First-principles data

| Compound | System | Theory | Remark | Result |
|---|---|---|---|---|
| amorphous Si3N4 terminated with 4.3 F and 4.3 NH per nm² | surface N atom (bonded to 2 H and 2 Si; donating an H bond to Br; 0.8 Å below the adsorbate-free surface's top heavy atom) beside reacted HBr (split into Br (with no bond to the surface) and H (on N)), coverage 0.86 per nm² | r²SCAN ΔSCF on r²SCAN+rVV10 geometries | its lab check passed, but had no case like this; one small patch, and a learned potential made the glass; the surface is metastable, as it has a lower form; other products may be lower | N 1s core-level binding energy (CLBE, from the surface's pre-adsorption vacuum level, aligned to one measured peak) 404.57 eV; ΔEB(N 1s) relative to the substrate line 1.76 eV; initial-state component of the N 1s binding energy shift with respect to the substrate line 1.36 eV; ΔBE_final(N 1s) vs. substrate peak 0.40 eV |
| bare α-Al2O3 (0001) substrate | N atom (bonded to 2 H and C, and to Al of the surface) of intact adsorbed MeNH2, coverage 0.73 per nm² | PBEsol ΔSCF on r²SCAN+rVV10 geometries | - | N 1s core-level binding energy (CLBE, from the surface's pre-adsorption vacuum level, aligned to one measured peak) 406.77 eV |
| bare (111)-oriented aluminum surface | N atom (in C6H14N; bonded to 2 C, and to Al of the surface) of the adsorbed product of the step SiH3(NiPr2) → SiH3* + NiPr2*, coverage 0.91 per nm² | RPBE ΔSCF on r²SCAN+rVV10 geometries | its lab check passed, but had no case like this; the product may have lower forms | N 1s binding energy (referenced to the Fermi level, calibrated to one measured line) 397.07 eV |
| bare monoclinic-phase HfO2 (-111) substrate | N atom (in C6H4N3; bonded to N and C) of reacted benzotriazole (split into C6H4N3 (on Hf) and H (on O)), coverage 0.76 per nm² | r²SCAN ΔSCF on r²SCAN+rVV10 geometries | its lab check passed, but had no case like this; other products may be lower | N 1s core-level binding energy (CLBE, from the surface's pre-adsorption vacuum level, aligned to one measured peak) 404.18 eV |
| adsorbate-free Ge(100) with buckled Ge-Ge dimers in a p(2×2) arrangement | N atom (in NH2; bonded to 2 H, and to Ge of the surface) of the adsorbed product of the step NH3 → NH2* + H* (NH3 dissociates at a bond to H), coverage 0.78 per nm² | r²SCAN ΔSCF on r²SCAN+rVV10 geometries | the product may have lower forms | N 1s core-level binding energy (CLBE, from the surface's pre-adsorption vacuum level, aligned to one measured peak) 402.56 eV |
| bare TiN(100) | N atom (bonded to 2 C and Si, and to Ti of the surface) of intact adsorbed SiH3(NMe2), coverage 0.86 per nm² | r²SCAN ΔSCF on r²SCAN+rVV10 geometries | its lab check passed, but had no case like this; the hole is probably overscreened in this small cell | N 1s binding energy (referenced to the Fermi level, calibrated to one measured line) 399.85 eV; ΔEB(N 1s) relative to the substrate line 2.63 eV; ΔBE_final(N 1s) vs. substrate peak 1.40 eV |
| orthorhombic Hf0.5Zr0.5O2 capacitor with TiN(111) electrodes and an excess of 5.6 oxygen atoms per nm² | N atom (bonded to 6 Ti at 2.13 to 2.17 Å; 3.0 Å from the defect's centre; 3.5 Å into the electrode from the electrode's outer plane that the polarization points away from) at an N vacancy (3.5 Å into the electrode from the electrode's outer plane that the polarization points towards) in a stack | LAK ΔSCF on r²SCAN geometries | atoms' shifts narrowly missed their lab check; one small model of the interface; the oxide has a head-to-head domain wall | N 1s BE (vs. EF, calibrated to one measured line) 396.94 eV; ΔEB(N 1s) relative to the electrode-interior average without the defect 0.04 eV |
| hydroxylated anatase TiO2(001), with 4.7 terminal OH per nm² | N atom (bonded to 2 C) of intact adsorbed 1,2,4-triazole, coverage 0.78 per nm² | HSE06 ΔSCF on r²SCAN+rVV10 geometries | the real surface's full reconstruction is left out | N 1s core-level binding energy (CLBE, from the surface's pre-adsorption vacuum level, aligned to one measured peak) 404.79 eV |
| clean (10-10)-oriented GaN surface | surface N atom (bonded to 3 Ga, and to C of the adsorbate; level with the adsorbate-free surface's top heavy atom) beside intact adsorbed RuCp2, coverage 1.01 per nm² | PBEsol ΔSCF on r²SCAN+rVV10 geometries | its lab check passed, but had no case like this; partly dissociated, with a bond stretched by over 18% | N 1s core-level binding energy (CLBE, from the surface's pre-adsorption vacuum level, aligned to one measured peak) 402.47 eV; ΔEB(N 1s) relative to the substrate line 0.39 eV |
| bare, unpassivated amorphous InGaZnO4 | N atom (in C4H12HfN2; bonded to 2 C and Hf, and to Zn of the surface) of the adsorbed product of the step Hf(NMe2)3* → Hf(NMe2)2* + NMe2* (earlier: Hf(NMe2)4 dissociates at its bond to NMe2), coverage 0.86 per nm² | r²SCAN ΔSCF on r²SCAN+rVV10 geometries | its lab check passed, but had no case like this; one small patch, and a learned potential made the glass; the product may have lower forms | N 1s core-level binding energy (CLBE, from the surface's pre-adsorption vacuum level, aligned to one measured peak) 404.03 eV |
| bare (0001)-oriented cobalt surface | N atom (bonded to H, C and N) of intact adsorbed benzotriazole, coverage 1.19 per nm² | PBEsol ΔSCF on r²SCAN+rVV10 geometries | its lab check passed, but had no case like this | N 1s binding energy (referenced to the Fermi level, calibrated to one measured line) 400.45 eV |
| bare (111)-oriented copper surface | N atom (in C4H12N2Ti; bonded to 2 C and Ti; one of 2 alike) of the adsorbed product of the step Ti(NMe2)3* → Ti(NMe2)2* + NMe2* (earlier: Ti(NMe2)4 dissociates at its bond to NMe2), coverage 1.14 per nm² | RPBE ΔSCF on r²SCAN+rVV10 geometries | its lab check passed, but had no case like this; the product may have lower forms; the hole is probably overscreened in this small cell | N 1s binding energy (referenced to the Fermi level, calibrated to one measured line) 398.09 eV |
| F/Si(100)-(2×1) (1 ML, one F per dimer atom) | N atom (in C9H17N2Zr; bonded to 2 C and Zr; one of 2 alike) of reacted ZrCp(NMe2)3 (split into C9H17FN2Zr (with F from the slab, on F) and C2H6N (on Si)), coverage 0.85 per nm² | HSE06 ΔSCF on r²SCAN+rVV10 geometries | its lab check passed, but had no case like this; other products may be lower | N 1s core-level binding energy (CLBE, from the surface's pre-adsorption vacuum level, aligned to one measured peak) 403.20 eV |
| a-Ta2O5 (4.7 OH/nm²) | N atom (bonded to 2 H and C, and to Ta of the surface) of intact adsorbed aniline, coverage 0.79 per nm² | PBEsol ΔSCF on r²SCAN+rVV10 geometries | its lab check passed, but had no case like this; one small patch, and a learned potential made the glass; the surface is metastable, as it has a lower form | N 1s core-level binding energy (CLBE, from the surface's pre-adsorption vacuum level, aligned to one measured peak) 404.81 eV |
| W(110)/a-Al2O3/W(110) stack with 6.2 extra O atoms per nm² | added N atom (bonded to 1 Al at 1.84 Å and 3 W at 2.04 to 2.13 Å; 1.2 Å outside the electrode's outer plane) at N on O's site (1.2 Å outside the electrode's outer plane) in a stack | r²SCAN ΔSCF | atoms' shifts narrowly missed their lab check; one small model of the interface; the stack has a lower, rebuilt form; the oxide's binding energies are probably too high | N 1s BE (vs. EF, calibrated to one measured line) 396.73 eV |
| bare MgO(100) | N atom (bonded to H, C and Si, and to Mg of the surface; one of 2 alike) of intact adsorbed SiH2(NHtBu)2, coverage 0.71 per nm² | HSE06 ΔSCF on r²SCAN+rVV10 geometries | its lab check passed, but had no case like this | N 1s core-level binding energy (CLBE, from the surface's pre-adsorption vacuum level, aligned to one measured peak) 402.64 eV |
| clean 4H-SiC(11-20) surface | N atom (in C4H12NSi; bonded to 2 C and Si, and to Si of the surface) of reacted SiMe3(NMe2) (split into C4H12NSi (on C and Si) and CH3 (on Si)), coverage 0.93 per nm² | HSE06 ΔSCF on r²SCAN+rVV10 geometries | its lab check passed, but had no case like this; other products may be lower | N 1s core-level binding energy (CLBE, from the surface's pre-adsorption vacuum level, aligned to one measured peak) 405.65 eV |
| (101) surface of α-cristobalite SiO2 with a single-silanol density of 4.9 nm⁻² | N atom (in C6H20N4Ta; bonded to 2 H and Ta; accepting an H bond from O) of the adsorbed product of the step O-Ta(NMe2)4* + NH3 → O-Ta(NH2)(NMe2)3* + HNMe2 (earlier: Ta(NMe2)5 binds at O-H and loses NMe2 as HNMe2), coverage 0.61 per nm² | r²SCAN ΔSCF on r²SCAN+rVV10 geometries | its lab check passed, but had no case like this; the product may have lower forms | N 1s core-level binding energy (CLBE, from the surface's pre-adsorption vacuum level, aligned to one measured peak) 403.49 eV |
| bare Rh(111) | N atom (in C4H10NSi; bonded to 2 C and Si) of reacted SiH3(NEt2) (split into C4H10NSi (on Rh) and 3 × H (on Rh)), coverage 1.01 per nm² | RPBE ΔSCF on r²SCAN+rVV10 geometries | its lab check passed, but had no case like this; other products may be lower | N 1s binding energy (referenced to the Fermi level, calibrated to one measured line) 398.11 eV |
| structurally distorted (100)-oriented cubic TaN with a bare surface | N atom (bonded to 2 C and Ta, and to Ta of the surface; N-C 1.47 Å, N-Ta 2.49 Å, N-surface Ta 2.23 Å) of intact adsorbed Ta(NMe2)5, coverage 0.65 per nm² | PBEsol ΔSCF on r²SCAN+rVV10 geometries | its lab check passed, but had no case like this; the thin slab distorts; the surface is metastable, as it has a lower form; partly dissociated, with a bond stretched by over 18%; the slab is probably too thin, so it may be 0.4 eV off | N 1s binding energy (referenced to the Fermi level, calibrated to one measured line) 398.92 eV; ΔEB(N 1s) relative to the substrate line 0.29 eV |
| 4H-SiC with a nitrided SiO2 dielectric on its polar faces | N atom (bonded to 3 Si at 1.77 to 1.82 Å; 2.9 Å from the defect's centre; 0.9 Å into the 4H-SiC from the interface at the C face (000-1) of 4H-SiC) at interstitial H (charge -1; 0.2 Å into the amorphous SiO2 from the interface at the C face (000-1) of 4H-SiC) in a stack | HSE06 ΔSCF | atoms' shifts narrowly missed their lab check; one small model of the interface; atoms move off their sites | N 1s CEBE (zero at EV of 4H-SiC, scale calibrated to one measured line) 395.91 eV |